Simulation summary

- m-hafnium dioxide, arsenic at the oxygen position (As_O), on O bonded to 4 Hf at 2.20 Å on average, magnetization 0 μB per cell at charge +3 and 1 μB per cell at charge +2, not the lowest-energy form at charge +2: hybrid DFT (HSE06) (remark: it has rearranged away from the named sites; one charge is never the lowest (negative U)) generalised configuration coordinate offset ΔQ between the +3 and +2 charge states 4.23 amu^½ Å, maximum ionic displacement between the +3 and +2 charge states 0.37 Å
- β-Si3N4 (P63/m), Sb on N's site, on the N site with 3 Si neighbours at a mean 1.74 Å, net spin 1 μB at charge -3 and 0 μB at charge -4: DD-r2SCAN (remark: it has rearranged away from the named sites; one charge is never the lowest (negative U); an unsure charge correction) generalised configuration coordinate offset ΔQ between the -3 and -4 charge states 4.03 amu^½ Å, maximum ionic displacement between the -3 and -4 charge states 0.31 Å
- 4H-SiC (P63mc), Co on Si's site, on the hexagonal site of Si, net spin 4 μB at charge -1 and 3 μB at charge -2: DD-r2SCAN (remark: the spin is unsure) generalised configuration coordinate offset ΔQ between the -1 and -2 charge states 0.49 amu^½ Å, maximum ionic displacement between the -1 and -2 charge states 0.04 Å
- α-quartz silicon dioxide (P3221, No. 154), bromine at the oxygen position (Br_O), μ_tot(q = 0) = 1 μB, μ_tot(q = -1) = 0 μB: HISS generalised configuration coordinate offset ΔQ between the 0 and -1 charge states 7.50 amu^½ Å, maximum ionic displacement between the 0 and -1 charge states 0.56 Å
- silicon (Si), gold–indium defect pair (Au_Si–In_Si), μ_tot(q = -1) = 1 μB, μ_tot(q = -2) = 0 μB: DD-r2SCAN generalised configuration coordinate offset ΔQ between the -1 and -2 charge states 2.32 amu^½ Å, maximum ionic displacement between the -1 and -2 charge states 0.12 Å